First-principles data

We ran our DFT code (PBEsol) on HfO2: monoclinic HfO2 with 1 F and 2 H added, in charge state +1, structure bdf682 and found that its energy relative to the starting structure is -0.04 eV.
We ran r2SCAN on MgAlSi (Pnma) and found that its heat of formation is -0.02 eV atom⁻¹.
We ran RPBE on a (010)-oriented surface of Pt₈Gd₂P (Amm2, #38) and found that its CH₃ adsorption energy using the revised PBE functional of Hammer, Hansen and Nørskov is 0.06 eV, its DFT-RPBE adsorption energy E_ads of C is 2.52 eV and its E_ads(C) − E_ads(CH₃) (RPBE) is 2.46 eV.
When Pd4P (Cmmm) is calculated with r2SCAN, the volume per atom is 15.0 Å³/atom.
We ran r2SCAN on ZnSe (P4/nmm, #129) and found that its ε_∞ (r2SCAN) is 6.31. Measurements on ZnSe (zinc blende, F-43m) find an electronic permittivity of 5.75.
When the (001) surface of CoCuGe (P4/nmm) is calculated with RPBE, the DFT-RPBE adsorption energy E_ads of C is 4.01 eV, the CH₃ adsorption energy using the revised PBE functional of Hammer, Hansen and Nørskov is 1.01 eV and the E_ads(C) − E_ads(CH₃) (RPBE) is 2.99 eV.
When a (0001)-oriented surface of Ti₂AlAgO₆ (R3̄, #148) is calculated with r2SCAN, the surface energy γ is 0.61 J m⁻².
We ran r2SCAN on MgIBr (P3̄m1, #164) and found that its crystallographic density D_x is 4.00 g/cc, its formation energy with respect to competing phases is 25 meV/atom and its cohesive energy E_c is 2.87 eV atom⁻¹.
We ran a learned potential, which relaxed it where DFT didn't on IrKGe (Cmcm, #63) and found that its MLIP equilibrium volume V_0 is 29.05 Å³/atom, its ΔE_f (MLIP-only relaxation) is -0.237 eV atom⁻¹ and its energy above the convex hull after relaxation with a machine-learned potential alone is 27 meV/atom.
We ran r2SCAN on Os₃B₄ (P6₃/mmc, #194) and found that its magnetization M is 0.00 μB per atom.
When CsOs2P2 (I4/mmm) is calculated with PBE, the heat of formation is -0.38 eV atom⁻¹.
We ran r2SCAN on a (001)-oriented surface of gamma-Ga and found that its surface energy γ is 0.52 J m⁻². When Ga (Cmce) is measured, the mean surface energy is 0.77 J/m² (293 K).
When GaGe14VO32 (Cm) is calculated with r²SCAN+rVV10, the volume per atom is 9.3 Å³/atom.
When β-CoO₂H is calculated with HSE06, the theoretical E_gap is 4.06 eV.
When CoRhO₄H₂ (Cm, #8) is calculated with r²SCAN+rVV10, the crystallographic density D_x is 5.51 g/cc and the cohesive energy E_c is 4.45 eV atom⁻¹.
We ran VASP (HSE06, coarse mesh) on GaSb deformed to +0.3% strain and found that its radiative coefficient B is 1.56 10⁻¹⁰ cm³/s, its log10(direct Auger coefficient C_n) is -29.84 cm⁶/s, its log10(direct Auger coefficient C_p) is -28.81 cm⁶/s and its lower of the Γ–X and Γ–L valley separations is 0.201 eV.
When a (001)-oriented surface of MnDySi (Pnma, #62) is calculated with r2SCAN, the surface energy γ is 1.58 J m⁻².
We ran HSE (33% exact exchange) defect and phase energies in mass action on 550 °C-annealed GaP with an AlP content of 40% and beryllium doping of 10^18.3 cm⁻³ (growth conditions: 1000 °C, anion share 0.5, 10^−1 bar hydrogen) and found that its μ − μ_sat is -0.380 eV.
When BaHfB₂O₆ (R3̄, #148) is calculated with r2SCAN, the magnetization M is 0.00 μB per atom.
We ran r2SCAN on Na2Be3S4 (P-4m2) and found that its heat of formation is -1.15 eV atom⁻¹.
When KHg₂SO₃Cl₃ (Cmc2₁, #36) is calculated with HSE06+D3, the theoretical E_gap is 4.06 eV.
When EuSrF₄ (P4/mmm, #123) is calculated with r2SCAN, the volume per atom is 16.2 Å³/atom.
We ran r²SCAN+rVV10 on Tl₂Pd (I4/mcm, #140) and found that its crystallographic density D_x is 12.98 g/cc, its formation energy with respect to competing phases is -5 meV/atom, its cohesive energy E_c is 3.23 eV atom⁻¹ and its DOS(E_F) is 0.40 per eV per atom.
We ran PET-MAD on the (10-10) surface of KNa2 (P63/mmc) and found that its transition-state energy for NH₃ dissociation (MLIP energies and geometries) is 1.15 eV, its ΔE_ads of undissociated NH₃ (relaxed and computed with an ML potential) is -0.43 eV and its dissociative adsorption energy of NH₃ with fragments on neighboring sites, relaxed and evaluated with a machine-learned potential is -0.37 eV.